Computed values

1. WRh5 (space group P-62m): r2SCAN+SOC E_f -0.18 eV atom⁻¹
2. W3VSi2C6 (space group P3m1), at 5 GPa: DFT-PBEsol (remark: without LO-TO splitting) maximum zone-center phonon frequency (no LO-TO splitting) 794 1/cm
3. TiCoPtGa (space group I-4m2): MACE-MPA-0 (machine-learned potential) volume 13.9 Å³ per atom
4. In4PTe3 (space group Pm-3m): SCAN volume 27.5 Å³ per atom
5. MoW3 (space group Immm), on the lattice of TaW3: SevenNet-l3i5 (machine-learned potential) frequency of the lowest Γ-point optical mode (negative values denote imaginary frequencies) 102.3 1/cm
6. Au3Sn (space group Pmmn): DFT (r2SCAN) E_f -0.01 eV atom⁻¹
7. Sc2MnNi2Sn (space group P-3m1): DFT-PBEsol single-crystal elastic constant C13 46.62 GPa, single-crystal elastic constant C33 193.6 GPa, single-crystal elastic constant C44 45.71 GPa, maximum site-projected spin moment 3.061 Bohr magnetons, VRH Poisson's ratio 0.308, longitudinal wave velocity of the polycrystalline aggregate 4.450 km/s
8. RbKSe (space group P42/mmc): WC (remark: doubtful: it includes the strain energy of another functional's geometry) E_f -1.07 eV atom⁻¹
9. wurtzite BeSe, under +1.5% shear between [1-100] and [11-20]: DFT (r2SCAN) average nearest-neighbor distance 2.230 Å, shortest Be nearest-neighbour distance 2.230 Å, largest Be–ligand distance in the first coordination shell 2.246 Å
10. PdZn2 (space group P-3m1): DFT-PBEsol frequency of the lowest Γ-point optical mode (negative values denote imaginary frequencies) 95.64 1/cm
11. ScGa2AlN4 (space group Pmm2): SevenNet-l3i5 (machine-learned potential) (remark: without LO-TO splitting) maximum zone-center phonon frequency (no LO-TO splitting) 708 1/cm
12. LaHTe2 (space group P21/m): DFT (r2SCAN) computed electronic band gap 1.62 eV
13. HfTiIr6 (space group Fm-3m): PET-MAD-S 1.6 (machine-learned potential) polycrystalline transverse sound velocity 3.004 km/s, Debye temperature Θ_D from the average sound velocity 402.7 K
14. Hf3AuCu2 (space group P4/mmm): hybrid DFT (HSE06) E_f -0.16 eV atom⁻¹
15. Ba4PoTe3 (space group Pm-3m): DFT (r2SCAN) frequency of the lowest Γ-point optical mode (negative values denote imaginary frequencies) 38.23 1/cm, average ε_∞ 5.477, n_∞ (orientational average) 2.340, optical anisotropy Δn (n_e − n_o) 0.000
16. delafossite AgAlO2 (space group R-3m): r2SCAN+D4 E_f -2.27 eV atom⁻¹